Calculated properties

crystal, system, theory, remark, "E_th (thermochemical, 0 K) [eV]"
gas-phase dissociative ionization e⁻ + Mg(iPr)Cl → MgCl⁺ + iPr + 2 e⁻, -, r2SCAN-D4//ωB97X-D3(BJ), not checked against measurements, 9.62
gas-phase dissociative ionization e⁻ + In(OMe) → In + OCH3⁺ (rearranged) + 2 e⁻, -, ωB97M-V//ωB97X-D3(BJ), not checked against measurements, 10.53
reaction SnH₃(OH)(g) + e⁻ → SnH₃⁻(g) + OH(g), -, CCSD(T)//ωB97X-D3(BJ), not checked against measurements, 2.00
gas-phase electron-impact dissociative ionization e + ScOCl → ScCl⁺ + O + 2e, -, B2GP-PLYP-D3(BJ)//ωB97X-D3(BJ), not checked against measurements, 13.68
gas-phase ion-pair formation e⁻ + SnMe3(SiMe3) → SnMe2(SiMe3)⁺ + CH3⁻ + e⁻, -, PBE0-D3(BJ)//ωB97X-D3(BJ), not checked against measurements, 8.81
gas-phase DEA reaction CF₃OH + e⁻ → CF₃O⁻ + H, parent molecule: trifluoromethanol, B2GP-PLYP-D3(BJ)//ωB97X-D3(BJ), not checked against measurements, 0.47
gas-phase dissociative ionization e⁻ + SiMe3(vinyl) → SiMe3 + C2H3⁺ + 2 e⁻, -, ωB97M-V//ωB97X-D3(BJ), not checked against measurements, 12.82
gas-phase dissociative ionization e⁻ + VO(OiPr) → VO⁺ + OiPr + 2 e⁻, -, r2SCAN-D4//ωB97X-D3(BJ), not checked against measurements, 11.38
gas-phase DEA reaction AsF₃ + e⁻ → AsF₂⁻ + F, -, ωB97M-V//ωB97X-D3(BJ), not checked against measurements, 3.80
the gas-phase dissociative electron attachment e⁻ + Ga(OMe)3 → Ga(OMe)2 + OCH3⁻, -, CCSD(T)//ωB97X-D3(BJ), not checked against measurements, 2.35
the gas-phase dissociative electron attachment e⁻ + CF3I → CF3⁻ + I, -, CCSD(T)//ωB97X-D3(BJ), not checked against measurements, 0.48
reaction BHI₂(g) + e⁻ → BHI(g) + I⁻(g), -, B2GP-PLYP-D3(BJ)//ωB97X-D3(BJ), not checked against measurements, 0.58
gas-phase SiH₃⁺ formation via e⁻ + Sn(SiH₃)₂ → Sn(SiH₃) + SiH₃⁺ + 2e⁻, -, r2SCAN-D4//ωB97X-D3(BJ), not checked against measurements, 10.41
the gas-phase ion-pair formation e⁻ + GeF3Br → GeF2Br⁺ + F⁻ + e⁻, -, ωB97M-V//ωB97X-D3(BJ), not checked against measurements, 10.97
gas-phase DEA reaction SiFBr₂ + e⁻ → SiFBr⁻ + Br, -, CCSD(T)//ωB97X-D3(BJ), not checked against measurements, 1.09
the gas-phase dissociative ionization e⁻ + SiCl(OMe)2 → SiCl(OMe) + OCH3⁺ (rearranged) + 2 e⁻, -, CCSD(T)//ωB97X-D3(BJ), not checked against measurements, 10.02
the gas-phase dissociative electron attachment e⁻ + Ta(NH2) → Ta⁻ + NH2, -, B2GP-PLYP-D3(BJ)//ωB97X-D3(BJ), not checked against measurements; spin-contaminated; an atom's spin-orbit lowering may be too small, 4.11
the gas-phase dissociative electron attachment e⁻ + Sc(SH)3 → Sc(SH)2 + SH⁻, -, ωB97M-V//ωB97X-D3(BJ), not checked against measurements, 1.60
gas-phase ion-pair formation e⁻ + RhCp(cod) → Rh(cod)⁺ + Cp⁻ + e⁻, "cod: 1,5-cyclooctadiene", r2SCAN-D4//ωB97X-D3(BJ), not checked against measurements, 8.11
gas-phase ion-pair formation e⁻ + In(NEtMe)3 → In(NEtMe)2⁻ + NEtMe⁺ (rearranged) + e⁻, -, PBE0-D3(BJ)//ωB97X-D3(BJ), not checked against measurements, 5.55
the gas-phase ion-pair formation e⁻ + GeI4 → GeI3⁺ + I⁻ + e⁻, -, r2SCAN-D4//ωB97X-D3(BJ), not checked against measurements, 6.83
the gas-phase dissociative electron attachment e⁻ + Te(SiH3)2 → Te(SiH3)⁻ + SiH3, -, r2SCAN-D4//ωB97X-D3(BJ), not checked against measurements, 0.19
gas-phase ion-pair formation e⁻ + SbH2(NMe2) → SbH(NMe2)⁺ + H⁻ + e⁻, -, CCSD(T)//ωB97X-D3(BJ), not checked against measurements, 8.58
Sb–F bond cleavage on electron attachment to gas-phase SbF giving F⁻ and neutral Sb, -, ωB97M-V//ωB97X-D3(BJ), not checked against measurements, 0.83